DFT results

At the DFT-r2SCAN level, Cu2Ga2Zn7 (space group C2/m) shows a Ga 4p electron count per atom (filled states) of 3.2 and a mean energy of the filled gallium 4p states measured from the Fermi level of -4.30 eV.
According to r²SCAN+rVV10, AgNpRbSe3 (space group Cmcm) has a Rb 4p electron count per atom (filled states) of 6.0, a normalized first moment of the occupied Rb 4p projected density of states about the VBM of -10.59 eV, an Ag 4d electron count per atom (filled states) of 9.7, a normalized first moment of the occupied Ag 4d projected density of states about the VBM of -3.83 eV, a Np 6d electron count per atom (filled states) of 2.3 and a Np 5f electron count per atom (filled states) of 4.0.
At the r²SCAN+rVV10 level, MnRbSbTe3 (space group P21/m) shows a Rb 4p electron count per atom (filled states) of 6.0, a normalized first moment of the occupied Rb 4p projected density of states about the VBM of -11.33 eV, a Mn 3d electron count per atom (filled states) of 5.4, a normalized first moment of the occupied Mn 3d projected density of states about the VBM of -3.06 eV, a Sb 5s electron count per atom (filled states) of 1.9 and a normalized first moment of the occupied Sb 5s projected density of states about the VBM of -8.37 eV.
According to DFT-r2SCAN, UGe2 (space group Cmmm) has a Ge 4p electron count per atom (filled states) of 2.4 and a mean energy of the filled germanium 4p states measured from the Fermi level of -2.50 eV.